DFT results

Formula, Symmetry, Case, lab value, Functional, Theoretical band gap [eV]
BeCd3Te4, "I-42m, tetragonal", "(100) slab, slab thickness = 9.4 Å", -, HSEsol, 1.31
CdPb5S6, "C2/m, monoclinic", "(100) slab, slab thickness = 10.1 Å", -, HSE06, 1.56
CoCuAl, P21/m, "(100) surface, 7.7 Å film", -, HSE03, 0.00
HCoO2, R-3m, "(10-10) surface, 8.2 Å film", -, HISS, 0.00
AsAuTe, "P-1, triclinic", "(001) slab, slab thickness = 12.1 Å", -, PBEsol, 0.00
Al3Hf2Zn, "R-3m, rhombohedral", -, -, HSE06, 0.00
BCGa2Zr4, "P2/m, monoclinic", -, -, r2SCAN, 0.00
SrFeSn3, Fmm2, -, -, PBEsol+DMFT, 0.00
Mg3Se2Te, Cc, "(010) surface, 19.4 Å film", -, r2SCAN+rVV10, 3.00
BaIn3Bi, I4mm, "(100) surface, 4.9 Å film", -, HSE06, 0.00
β-Cr2N, "P-31m, trigonal", -, "band gap 0 eV (metallic, no gap)", optPBE-vdW, 0.00
CaPt2ScTi, "I-4m2, tetragonal", "(100) slab, slab thickness = 13.1 Å", -, PBEsol, 0.00
Fe4Sn6Y, -, "(001)-oriented film, ca. 9 Å thick, in the ordered crystal's own setting, outermost Sn sites occupied by Ge", -, HSE06, 0.00
Ga2NiSc, "Cmcm, orthorhombic", "(010) slab, slab thickness = 9.5 Å", -, HSE06, 0.00
Rb2LiRhH6, P-3m1, "(11-20) surface, 8.9 Å film", -, r2SCAN, 2.82
Hf4MoPd3, "P4/mmm, tetragonal", -, -, HSE12s, 0.00
HgCd2, I4/mmm, "(001) surface, 8.7 Å film", -, PBEsol, 0.00
PbZrO3, P21/c, -, -, HSE06, 3.97
B4Mo2NbV, "Amm2, orthorhombic", "(010) slab, slab thickness = 6.3 Å", -, HSE06, 0.00
Rh2Ti, "Pnma, orthorhombic", -, -, HSE06, 0.00
Cu2O3Zn, "Pmmn, orthorhombic", "(100) slab, slab thickness = 3.9 Å", -, PBEsol+DMFT, 1.98
cotunnite Cl2Pb, "Pnma, orthorhombic", "(001) slab, slab thickness = 19.9 Å", "bulk Cl2Pb (orthorhombic, Pnma): band gap 4.86 eV (5 K, from n=1 and n=2 excitons, assumed hydrogenic, exciton series)", HSE06, 3.85
HfN2Zn, "I-42d, tetragonal", "(110) slab, slab thickness = 5.0 Å", -, EV93, 0.88
BPt2, "P6_3/mmc, hexagonal", -, -, HSE06, 0.00